Simulation summary

PBE gives Li2HfF6 (#162) an E_form of -3.44 eV per atom.
r²SCAN+rVV10 predicts that Tm2Ti2O5Te2 (#139) (remark: 4f moments left out) has a net magnetic moment μ of 0.00 μB per atom.
r²SCAN predicts that RbSrTiNbO6 (Pm) has a net magnetic moment μ of 0.00 μB per atom.
r²SCAN gives Rh2IrPt (#164) a mean atomic volume of 14.3 Å3/atom.
the learned potential PET-MAD, at its own relaxed structure and not DFT's predicts that Hg3O (P42/ncm) has a V_0 (MLIP-relaxed structure) of 25.03 Å3/atom, a ML-potential energy of formation for structures optimised with the same potential of -0.181 eV per atom and a ML-potential decomposition energy (negative if stable, all structures relaxed with the same potential) of 22 meV atom⁻¹.
r²SCAN+rVV10 predicts that Eu2TiO4 (#139) has a largest site-resolved magnetic moment of 6.55 μ_B, a net magnetization of 1.76 T, a magnitude of the spin polarization at the Fermi level of 87 % and an E(lowest non-FM order) − E(FM) of 7 meV per magnetic atom.
PBE predicts that Li3Mg2Si (#194) has a ρ_calc of 1.56 g/cm³, an energy above the convex hull of competing phases of 62 meV atom⁻¹, a cohesive energy per atom of 2.20 eV per atom and a D(E_F) of 0.28 per eV per atom.
r²SCAN predicts that GdYB4C4 (#83) has a compression modulus of 183 GPa.